[rev-vdW-DF2] TaSi₂C₃ (Imm2), ε_biax = +1% in the (001) plane: cell volume per atom = 12 Å³/atom